Computed values

F2 O2 Sn3 (No. 114) | r2SCAN | atomic volume: 22.0 A^3/atom
sodalite-type aluminium orthophosphate (No. 218) | r2SCAN+rVV10 (remark: without LO-TO splitting) | maximum zone-center phonon frequency (no LO-TO splitting): 1241 cm-1
Ni2 P3 S1 (No. 4) | r2SCAN | atomic volume: 13.7 A^3/atom
Ge1 Na1 S5 Ta1 (No. 2) | r2SCAN+rVV10 | magnetization M: 0.00 μ_B/atom
Ga5 Ni2 Zr1 (No. 139) | r2SCAN | calculated density: 7.98 g/cc | E_hull (compound itself excluded from the hull): 40 meV atom⁻¹ | E_coh: 4.12 eV atom⁻¹ | N(E_F): 0.31 per eV per atom
rubidium hexafluoroarsenate(V) (RbAsF6) (No. 148) | r2SCAN | calculated density: 3.79 g/cc | E_hull (compound itself excluded from the hull): -261 meV atom⁻¹ | E_coh: 3.77 eV atom⁻¹
B2 Cd1 O6 Ti1 (No. 148) | r2SCAN+rVV10 | atomic volume: 10.0 A^3/atom
Ba2 Ca2 Sb2 Te1 (No. 19), temperature: 300 | Boltzmann equation in PET-MAD, on a structure that the potential relaxed and DFT didn't | average lattice thermal conductivity at 300 K from the Boltzmann transport equation with a machine-learned potential: 0.66 W/(m·K) | κ_ph at 300 K along the most thermally conductive direction, from the BTE using a machine learning potential (MLP): 0.71 W/(m·K) | phonon thermal conductivity κ_ph in the direction where it is lowest, from the Boltzmann equation with an ML potential at 300 K: 0.59 W/(m·K) | ratio of largest to smallest principal lattice thermal conductivity at 300 K from the phonon Boltzmann equation with a machine-learnt potential: 1.21 | MLIP-BTE average κ_lat at 300 K with no isotope scattering: 0.66 W/(m·K) | mean ratio of phonon linewidth to phonon frequency at 300 K from the Boltzmann equation with MLIP force constants: 2.7 %